Simulation summary

Formula & Space group & System & Method & Remark & Maximum local spin moment [μ_B] & experimental value \\
\hline
orthorhombic ZrGd2O5(001) surface & Cmcm & 10.9 Å film & GGA-PBEsol & - & 6.836 & - \\
cubic V2Si2O7 & Fd-3m & - & r²SCAN & - & 1.687 & - \\
monoclinic AsOF & Cc & Ge on the As site (Ge(As)), 1 in 12 & HSE & doubtful: differences from other cells or methods may come from unequal k-meshes, smearings or other settings & 0.175 & - \\
hexagonal MoW3S6Se2 & P-6m2 & neutral vacancy on the W sublattice (V(W)) (next to 3 S and 3 Se), 36-atom cell & LDA & - & 0.000 & - \\
ilmenite-type MnNaCl3 & - & - & GGA-PBEsol & - & 4.319 & - \\
tetragonal AlGaFe(100) surface & I4mm & 12.1 Å film & MGGAC & - & 3.003 & - \\
LaMnSbO6 & P312 & - & GGA-PBEsol & - & 2.511 & - \\
RuPb3O6 & Cmc21 & - & LDA & - & 0.965 & - \\
CaV2O5 & P21/m & - & r2SCAN+rVV10 & - & 0.765 & - \\
Cs2CuMnI2Cl4 & Fmmm & - & HSE & - & 4.418 & - \\
tetragonal Ga3Pt4MnCa2 & P-4m2 & neutral N interstitial defect (N(i)), 30-atom cell & r²SCAN & doubtful: the result may have an error that comes from the set-up or the analysis & 4.061 & - \\
MnS2 & P63mc & - & HSE & - & 3.370 & MnS2 (pyrite, Pa-3): ordered moment = 5 μB (for Mn) \\
orthorhombic NiSeO3(100) surface & Pnma & 11.7 Å film & HISS & not the ground state & 1.800 & - \\
tetragonal NiCs2Cl5(100) surface & I4mm & 7.2 Å film & HISS & - & 1.079 & - \\
MnPd2Ga & - & (100) film, about 8 Å thick ({110} on the underlying tetragonal axes), with Al for the outermost Ga & r²SCAN & - & 4.507 & - \\
SrCu2B2O6 & I4/mcm & - & r²SCAN & not the ground state & 0.671 & - \\
orthorhombic CoAgF4(010) surface & Cmmm & 10.9 Å film & r2SCAN+rVV10 & not the ground state & 3.139 & - \\
rhombohedral SnGe14Si & R3m & neutral vacancy on the Ge sublattice (V(Ge)) (site 4 of 14), 48-atom cell & WC & - & 0.000 & - \\
orthorhombic MnMg3O4 & Pmmm & - & TASK & - & 4.550 & - \\
cubic CrLaF6(001) surface & Fm-3m & 4.2 Å film & HSE12s & - & 2.530 & - \\
monoclinic NiC2O4 & P21/c & - & r²SCAN & not the ground state & 1.710 & - \\
GeCr2VSe6 & R3 & - & HSE03 & - & 3.132 & - \\
monoclinic NiY2F8(110) surface & C2/m & 5.5 Å film & HSE & - & 1.788 & - \\
tetragonal InAgS2 & - & Lu on the Ag site (Lu(Ag)), 25% Lu & LDA & - & 0.000 & - \\